Calculated properties

When (CH3)2NNH2 adsorbed on Ir(111) precovered with 2.5 Me-amd per nm² (1.61 nm² cell, Me-amd: N,N'-dimethylacetamidinate) is calculated with rev-vdW-DF2, the net charge of the adsorbed species by Bader analysis is 0.22 e, the change in work function due to adsorption is -0.36 eV and the highest harmonic vibrational frequency of the adsorbate is 3314 1/cm. When the Mg–Si complex (MgSi–SiN) in beta-trisilicon tetranitride (P6<sub>3</sub>/m) (charge -2, spin 1/2, on the N site with 3 Si at a mean 1.74 Å, about Cs symmetry, nucleus: Si with 3 N at 1.76 to 1.78 Å and 1 Si at 2.21 Å, 2.21 Å from the atom with the most spin, mean of 2 alike) is calculated with DD-PBE0 on HSE06 geometries, the local spin population from Voronoi analysis is 0.035 electrons. We ran r2SCAN-D4/SMD//B3LYP-D4 on the aqueous cleavage of the Si-N bond of SiF2-NH in the ring SiF2NH(SiH2NH) (a cluster model of silicon nitride) by acid hydrolysis with H3O⁺ (3 further explicit waters, etchant at 1 mol/L, direct path with no adduct) (remark: this method missed its lab check; the change with temperature is unreliable; rough, as its top isn't a saddle; ωB97M-V's Si-N barriers are far below those from measured etch rates) and found that its log10 of the pseudo-first-order Eyring rate constant per bond in s⁻¹ at 80 °C and 1 mol/L etchant is 5.4 and its log10 of the pseudo-first-order Eyring rate constant per bond in s⁻¹ at 160 °C and 1 mol/L etchant is 5.3. When Mg on C's site next to O on C's site in C (Fd-3m) (charge -2, Cs symmetry, atom: the defect's O, with 2 C and 1 Mg as neighbours) is calculated with r²SCAN, the on-site IFC along the stiffest principal axis (rest of the lattice fixed) is 55.5 eV/Å², the middle eigenvalue of the on-site force-constant matrix with all other atoms held fixed is 52.2 eV/Å² and the self-force constant along the softest principal axis with the rest of the lattice frozen is 12.2 eV/Å². When the ligand transfer F* + SOCl2 → Cl* + SOFCl, which hands Cl to a top Ga atom (originally bonded to 5 F) on GaF3(01-12) at its fivefold site (2.01 nm² cell) is calculated with HSE06-D3(BJ)//r2SCAN+rVV10 (remark: not checked against measurements), the E<sub>ads</sub> of the reactant prior to reaction (more negative = stronger binding) is -1.31 eV and the ΔE<sub>rxn</sub> (separated reactants → adsorbed products, before desorption) is -0.56 eV. When an O atom (bonded to 4 In; 2.13 Å from the defect) at an O vacancy (charge +2; the missing O was bonded to 4 In; nearest metals In at 2.3 Å, In at 2.7 Å, In at 2.7 Å, In at 2.9 Å and In at 3.5 Å) in amorphous ternary oxide containing indium and zinc in a mole ratio of 5 to 1 is calculated with r²SCAN (remark: such values missed their lab check; a learned potential made the glass; includes a lasting rearrangement of the glass), the ¹⁷O quadrupolar coupling constant C_Q is 2.45 MHz and the electric field gradient asymmetry parameter is 0.33. We ran r²SCAN on interstitial oxygen close to the interface between Al<sub>2</sub>O<sub>3</sub> and Al<sub>0.25</sub>Ga<sub>0.75</sub>N(0001) (0.9 Å into the amorphous Al2O3 from interface 1, the Ga face, (0001), of Al0.25Ga0.75N against Al2O3, bonded to 3 Al at charge +1, bonded to 3 Al at charge -2) (remark: one site in one model; the defect moves or rebonds away from this site; the same calculation in HSE06 missed its lab check) and found that its effective Hubbard correlation energy U of the defect at charge -1 is -0.15 eV. When the transition state of the gas-phase oxidative addition Rh(C2H4)Cp + HF → RhH(C2H4)CpF (along the singlet reaction coordinate) is calculated with ωB97X-D3(BJ), the modulus of the imaginary frequency ω‡ is 1097 1/cm and the Hirshfeld charge of the first reactant fragment is 0.24 e. When migration of the Be interstitial in tantalum(III) nitride (TaN) (P-62m) is calculated with PBEsol on r2SCAN geometries (remark: not checked against measurements; may not be converged with the cell's size), the formation energy of the highest transition state for Be migration, referenced to bulk Be is 5.70 eV. When an O atom (bonded to 2 Ga and 1 Zn; 3.33 Å from the defect) at an O vacancy with one H 2.3 Å away (charge +1; as H on metal; the missing O was bonded to 1 In, 1 Ga and 1 Zn; the metals nearest to the vacant site are In at 2.1 Å, Zn at 2.4 Å, Ga at 3.3 Å, In at 3.5 Å and Zn at 3.7 Å) in InGaZnO<sub>4</sub> (amorphous, low density, 5.24 g/cm³) is calculated with r²SCAN (remark: such values missed their lab check; a learned potential made the glass; includes a lasting rearrangement of the glass), the ¹⁷O quadrupolar coupling constant C_Q is 5.19 MHz and the electric field gradient asymmetry parameter is 0.88. When an N atom (bonded to 2 N, and to Zr of the surface) of intact adsorbed benzotriazole on pristine monoclinic ZrO<sub>2</sub>(-111) (adsorbate coverage of 0.75 per nm²) is calculated with r2SCAN ΔSCF on r2SCAN+rVV10 geometries (remark: not checked against measurements), the initial-state part of the N 1s shift (relative to N bonded to 2 N in gaseous benzotriazole) is 2.18 eV. When the Al–B complex (AlMg–BMg) in rocksalt magnesium monoxide (charge +1, spin 1/2, about Cs symmetry, nucleus: O with 1 B at 1.53 Å and 5 Mg at 2.09 to 2.38 Å, 1.53 Å from the atom with the most spin) is calculated with r2SCAN on HSE06 geometries, the ¹⁷O nuclear quadrupole coupling e²Qq/h is -4.27 MHz and the local spin population from Voronoi analysis is 0.042 electrons. We ran rev-vdW-DF2 on atomic I adsorbed on Co/Si-terminated CoSi(100) precovered with 2.6 acac per nm² (1.56 nm² cell, acac: acetylacetonate) (remark: the layer rearranges into a higher form than its reference, and a lower one may exist) and found that its net charge of the adsorbed species by Bader analysis is -0.40 e, its change in work function due to adsorption is 0.09 eV and its highest harmonic vibrational frequency of the adsorbate is 107 1/cm. We ran r2SCAN on r2SCAN+rVV10 geometries on an O atom (in C8H19O3Ti; bonded to H and Ti, and to Ti of the surface; donating an H bond to O) of the adsorbed product of the step O-Ti(OtBu)3* + H2O → O-Ti(OH)(OtBu)2* + tBuOH (earlier: Ti(OtBu)4 binds at O-H and loses OtBu as tBuOH) on hydroxylated anatase TiO2(001), with 4.7 terminal OH per nm² (coverage 0.78 per nm²) (remark: the real surface's full reconstruction is left out; the product may have lower forms) and found that its ground-state QTAIM charge of O is -1.31 e, its q<sub>Bader</sub>(O) with the core hole (hole charge included) is -0.87 e and its Bader electrons gained by the adsorbate upon core-hole creation (overestimates the charge transfer) is 0.25. When the •As(Ga2As) dangling bond near the Al<sub>2</sub>O<sub>3</sub>/GaAs(001) interface with As termination (1.6 Å into the GaAs from interface 2, the lower As-terminated (001) face of GaAs against Al2O3, total charge 0, reaction: As-H + H′2 → As-H′ + HH′) is calculated with HSE (remark: one path at one site in one model; an end point may not be fully relaxed; more than one step, with one saddle converged; not checked against measurements), the relative energy of the transition structure (zero: neutral passivated defect alone + gaseous H<sub>2</sub>) is 1.12 eV. When the gas-phase dissociative electron attachment e⁻ + NbCl5(NHMe2) → NbCl4(NHMe2)⁻ + Cl is calculated with B2GP-PLYP-D3(BJ)//ωB97X-D3(BJ) (remark: not checked against measurements), the thermochemical onset at 0 K is 0.92 eV.